First-principles data

a single silicon atom on the (0001) face of titanium was studied in transition-state theory on PBEsol (remark: the same calculation in r2SCAN+rVV10 missed its lab check on barriers; the search for paths was incomplete; a saddle lies slightly off the traced path; the program warned about an electronic state; only a scale, as the barrier is under 3 kT), where its Γ_hop per path in the easiest direction at 100 °C equals 4.3e+11 s⁻¹, its Γ_hop per path in the easiest direction at 250 °C equals 9.2e+11 s⁻¹ and its Γ_hop per path in the easiest direction at 400 °C equals 1.4e+12 s⁻¹. an isolated P adatom on the bare TiN(100) surface was studied in transition-state theory on rev-vdW-DF2 with r2SCAN+rVV10's prefactor (remark: the same calculation in r2SCAN+rVV10 missed its lab check on barriers), where its Γ_hop per path in the easiest direction at 25 °C equals 6.9e-11 s⁻¹, its Γ_hop per path in the easiest direction at 100 °C equals 2.7e-06 s⁻¹, its Γ_hop per path in the easiest direction at 250 °C equals 0.47 s⁻¹ and its Γ_hop per path in the easiest direction at 400 °C equals 380 s⁻¹. a single Ru adatom on W(110) with Ge in a quarter of its top layer was studied in transition-state theory on r2SCAN+rVV10 (remark: not checked against measurements; the added element's arrangement is assumed), where its Γ_hop per path in the easiest direction at 25 °C equals 0.015 s⁻¹, its Γ_hop per path in the easiest direction at 100 °C equals 10 s⁻¹, its Γ_hop per path in the easiest direction at 250 °C equals 18000 s⁻¹ and its Γ_hop per path in the easiest direction at 400 °C equals 1.1e+06 s⁻¹. Within transition-state theory on rev-vdW-DF2 with r2SCAN+rVV10's prefactor, a single Co adatom on monolayer h-BN (remark: the same calculation in r2SCAN+rVV10 missed its lab check on barriers) is found to have a Γ_hop per path in the easiest direction at 25 °C of 4e+10 s⁻¹ and a Γ_hop per path in the easiest direction at 100 °C of 1e+11 s⁻¹. an isolated Cu atom on 2×1-reconstructed Si(100) with each dimer atom capped by one Cl was studied in transition-state theory on PBEsol with r2SCAN+rVV10's prefactor (remark: the same calculation in r2SCAN+rVV10 missed its lab check on barriers; the adatom is metastable, as it's lower once it enters or rearranges the surface), where its Γ_hop per path in the easiest direction at 25 °C equals 9e+07 s⁻¹, its Γ_hop per path in the easiest direction at 100 °C equals 8.1e+08 s⁻¹, its Γ_hop per path in the easiest direction at 250 °C equals 9.9e+09 s⁻¹ and its Γ_hop per path in the easiest direction at 400 °C equals 4e+10 s⁻¹. Within transition-state theory on RPBE with PBEsol's prefactor, a lone Rh adatom on an Cr-doped Rh(111) surface (1/4 of top-layer sites substituted) (remark: not checked against measurements; the program warned about an electronic state; the added element's arrangement is assumed) is found to have a Γ_hop per path in the easiest direction at 25 °C of 26000 s⁻¹, a Γ_hop per path in the easiest direction at 100 °C of 1e+06 s⁻¹, a Γ_hop per path in the easiest direction at 250 °C of 6.4e+07 s⁻¹ and a Γ_hop per path in the easiest direction at 400 °C of 6.5e+08 s⁻¹. a single Cr atom adsorbed on the bare Ta-terminated θ-TaN(0001) surface was studied in transition-state theory on RPBE with rev-vdW-DF2's prefactor (remark: the same calculation in r2SCAN+rVV10 missed its lab check on barriers), where its Γ_hop per path in the easiest direction at 25 °C equals 3.8e+10 s⁻¹ and its Γ_hop per path in the easiest direction at 100 °C equals 8.5e+10 s⁻¹. Within transition-state theory on PBEsol, a single molybdenum atom on the (110) face of vanadium (remark: the same calculation in r2SCAN+rVV10 missed its lab check on barriers) is found to have a Γ_hop per path in the easiest direction at 25 °C of 1.8e+08 s⁻¹, a Γ_hop per path in the easiest direction at 100 °C of 1.1e+09 s⁻¹, a Γ_hop per path in the easiest direction at 250 °C of 9.5e+09 s⁻¹ and a Γ_hop per path in the easiest direction at 400 °C of 3.1e+10 s⁻¹. a single Mo adatom on Ir(100) was studied in transition-state theory on RPBE with r2SCAN+rVV10's prefactor (remark: the same calculation in r2SCAN+rVV10 missed its lab check on barriers), where its Γ_hop per path in the easiest direction at 25 °C equals 2.6e-09 s⁻¹, its Γ_hop per path in the easiest direction at 100 °C equals 4.6e-05 s⁻¹, its Γ_hop per path in the easiest direction at 250 °C equals 3.2 s⁻¹ and its Γ_hop per path in the easiest direction at 400 °C equals 1600 s⁻¹. Within transition-state theory on r2SCAN+rVV10, a single Mo adatom on Mo(110) with Ru in a quarter of its top layer (remark: not checked against measurements; the added element's arrangement is assumed) is found to have a Γ_hop per path in the easiest direction at 25 °C of 0.00078 s⁻¹, a Γ_hop per path in the easiest direction at 100 °C of 1.0 s⁻¹, a Γ_hop per path in the easiest direction at 250 °C of 3700 s⁻¹ and a Γ_hop per path in the easiest direction at 400 °C of 340000 s⁻¹. Within transition-state theory on RPBE with PBEsol's prefactor, a single Mo adatom on a 1-ML pseudomorphic Ag overlayer on Pt(111) (remark: not checked against measurements; the added element's arrangement is assumed; only a scale, as the barrier is under 3 kT) is found to have a Γ_hop per path in the easiest direction at 25 °C of 4.9e+11 s⁻¹, a Γ_hop per path in the easiest direction at 100 °C of 6e+11 s⁻¹, a Γ_hop per path in the easiest direction at 250 °C of 7.5e+11 s⁻¹ and a Γ_hop per path in the easiest direction at 400 °C of 8.6e+11 s⁻¹. an isolated Co adatom on Cu(111) whose top layer contains In at a fraction of 1/4 was studied in transition-state theory on r2SCAN+rVV10 (remark: not checked against measurements; the added element's arrangement is assumed), where its Γ_hop per path in the easiest direction at 25 °C equals 1500 s⁻¹, its Γ_hop per path in the easiest direction at 100 °C equals 110000 s⁻¹, its Γ_hop per path in the easiest direction at 250 °C equals 1.5e+07 s⁻¹ and its Γ_hop per path in the easiest direction at 400 °C equals 2.3e+08 s⁻¹. Within transition-state theory on PBEsol with r2SCAN+rVV10's prefactor, an isolated W adatom on the bare MgO(100) surface (remark: the same calculation in r2SCAN+rVV10 missed its lab check on barriers; assumes that the spin changes freely along the path) is found to have a Γ_hop per path in the easiest direction at 25 °C of 1.3e-06 s⁻¹, a Γ_hop per path in the easiest direction at 100 °C of 0.0069 s⁻¹, a Γ_hop per path in the easiest direction at 250 °C of 120 s⁻¹ and a Γ_hop per path in the easiest direction at 400 °C of 27000 s⁻¹. a single copper atom on the (0001) face of hafnium was studied in transition-state theory on r2SCAN+rVV10 with PBEsol's prefactor (remark: this method missed its lab check on barriers; the slab's magnetism may be an artefact), where its Γ_hop per path in the easiest direction at 25 °C equals 2.7e+10 s⁻¹ and its Γ_hop per path in the easiest direction at 100 °C equals 6.3e+10 s⁻¹. an isolated Cu adatom on Ru(0001) whose top layer contains Sn at a fraction of 1/4 was studied in transition-state theory on PBEsol (remark: not checked against measurements; the added element's arrangement is assumed), where its Γ_hop per path in the easiest direction at 25 °C equals 150 s⁻¹, its Γ_hop per path in the easiest direction at 100 °C equals 17000 s⁻¹, its Γ_hop per path in the easiest direction at 250 °C equals 3.5e+06 s⁻¹ and its Γ_hop per path in the easiest direction at 400 °C equals 6.8e+07 s⁻¹. a Co self-adatom on Co(0001) in the presence of 0.25 ML I was studied in transition-state theory on r2SCAN+rVV10 (remark: not checked against measurements; the added element's arrangement is assumed; the prefactor is assumed, and may be tenfold off), where its Γ_hop per path in the easiest direction at 25 °C equals 5.5e+08 s⁻¹, its Γ_hop per path in the easiest direction at 100 °C equals 4.5e+09 s⁻¹, its Γ_hop per path in the easiest direction at 250 °C equals 5.3e+10 s⁻¹ and its Γ_hop per path in the easiest direction at 400 °C equals 2.2e+11 s⁻¹. one copper atom adsorbed on a 1T-phase PtSe2 monolayer was studied in transition-state theory on PBEsol with r2SCAN+rVV10's prefactor (remark: the same calculation in r2SCAN+rVV10 missed its lab check on barriers; only a scale, as the barrier is under 3 kT), where its Γ_hop per path in the easiest direction at 400 °C equals 1.2e+11 s⁻¹. an isolated N adatom on single-layer MoS2 was studied in transition-state theory on PBEsol with r2SCAN+rVV10's prefactor (remark: the same calculation in r2SCAN+rVV10 missed its lab check on barriers; the adatom is metastable, as it's lower once it enters or rearranges the surface), where its Γ_hop per path in the easiest direction at 25 °C equals 0.073 s⁻¹, its Γ_hop per path in the easiest direction at 100 °C equals 41 s⁻¹, its Γ_hop per path in the easiest direction at 250 °C equals 58000 s⁻¹ and its Γ_hop per path in the easiest direction at 400 °C equals 3.2e+06 s⁻¹. Within transition-state theory on RPBE with r2SCAN+rVV10's prefactor, a single oxygen atom on the (111) face of silver (remark: the same calculation in r2SCAN+rVV10 missed its lab check on barriers) is found to have a Γ_hop per path in the easiest direction at 25 °C of 5.9e+07 s⁻¹, a Γ_hop per path in the easiest direction at 100 °C of 6.3e+08 s⁻¹, a Γ_hop per path in the easiest direction at 250 °C of 9.2e+09 s⁻¹ and a Γ_hop per path in the easiest direction at 400 °C of 4.1e+10 s⁻¹. an isolated Co adatom on single-layer MoTe2 was studied in transition-state theory on PBEsol with r2SCAN+rVV10's prefactor (remark: the same calculation in r2SCAN+rVV10 missed its lab check on barriers; the adatom is metastable, as it's lower once it enters or rearranges the surface; assumes that the spin changes freely along the path), where its Γ_hop per path in the easiest direction at 25 °C equals 1.4e-10 s⁻¹, its Γ_hop per path in the easiest direction at 100 °C equals 5.9e-06 s⁻¹, its Γ_hop per path in the easiest direction at 250 °C equals 1.1 s⁻¹ and its Γ_hop per path in the easiest direction at 400 °C equals 970 s⁻¹. an isolated In adatom on the bare InP(110) surface was studied in transition-state theory on rev-vdW-DF2 with r2SCAN+rVV10's prefactor (remark: the same calculation in r2SCAN+rVV10 missed its lab check on barriers; only a scale, as the barrier is under 3 kT), where its Γ_hop per path in the easiest direction at 400 °C equals 7.3e+10 s⁻¹. Within transition-state theory on PBEsol with r2SCAN+rVV10's prefactor, a single Ru adatom on Ta(110) with Pt in a quarter of its top layer (remark: not checked against measurements; the added element's arrangement is assumed) is found to have a Γ_hop per path in the easiest direction at 25 °C of 1.9e-06 s⁻¹, a Γ_hop per path in the easiest direction at 100 °C of 0.0081 s⁻¹, a Γ_hop per path in the easiest direction at 250 °C of 110 s⁻¹ and a Γ_hop per path in the easiest direction at 400 °C of 23000 s⁻¹. a single phosphorus atom on the (111) face of nickel was studied in transition-state theory on r2SCAN+rVV10 with RPBE's prefactor (remark: this method missed its lab check on barriers), where its Γ_hop per path in the easiest direction at 25 °C equals 2.5e+09 s⁻¹, its Γ_hop per path in the easiest direction at 100 °C equals 1.1e+10 s⁻¹, its Γ_hop per path in the easiest direction at 250 °C equals 6.4e+10 s⁻¹ and its Γ_hop per path in the easiest direction at 400 °C equals 1.7e+11 s⁻¹. Within transition-state theory on r2SCAN+rVV10 with PBEsol's prefactor, a single platinum atom on the (111) face of palladium (remark: this method missed its lab check on barriers; the slab's magnetism may be an artefact) is found to have a Γ_hop per path in the easiest direction at 25 °C of 4.3e+09 s⁻¹, a Γ_hop per path in the easiest direction at 100 °C of 1.4e+10 s⁻¹ and a Γ_hop per path in the easiest direction at 250 °C of 5.8e+10 s⁻¹. an isolated Ti adatom on the bare TiC(100) surface was studied in transition-state theory on rev-vdW-DF2 with r2SCAN+rVV10's prefactor (remark: the same calculation in r2SCAN+rVV10 missed its lab check on barriers), where its Γ_hop per path in the easiest direction at 25 °C equals 180000 s⁻¹, its Γ_hop per path in the easiest direction at 100 °C equals 6.1e+06 s⁻¹, its Γ_hop per path in the easiest direction at 250 °C equals 3.5e+08 s⁻¹ and its Γ_hop per path in the easiest direction at 400 °C equals 3.2e+09 s⁻¹.